Simulation summary

DFT (PBEsol) gives InMgSc2 [Pmmm] a V/N of 22.0 Å3/atom. r2SCAN meta-GGA predicts that Nb8Zr [C2/m] has a V/N of 18.5 Å3/atom. r²SCAN+SOC gives AuNb10Pt [P-1] a V/N of 17.7 Å3/atom. HSE06 hybrid DFT predicts that Ga4GeMg2N8Sn [Amm2] has a V/N of 12.1 Å3/atom. r2SCAN meta-GGA predicts that Nb6PtW [I4/mmm] has a V/N of 17.3 Å3/atom. PET-OMat-S (machine-learned potential) predicts that GeNb2Ta3 [Cmmm] has a V/N of 17.7 Å3/atom. HSE06 hybrid DFT gives Mg4SSe3 [P-43m] a V/N of 25.3 Å3/atom. DFT (PBEsol) gives CdO3Sb [R3] a V/N of 13.5 Å3/atom. PET-MAD-S 1.6 (machine-learned potential) predicts that Cd2HgMg2SSe4 [Pm] has a V/N of 27.2 Å3/atom. r²SCAN+D3(BJ)-ATM gives NbS3SeTe2W2 [Cm] a V/N of 21.8 Å3/atom. r2SCAN meta-GGA predicts that BaCd2Rb2Se4 [C2/m] has a V/N of 34.1 Å3/atom. DFT (PBEsol) predicts that C4Cr2NbTa [R-3m] has a V/N of 9.7 Å3/atom.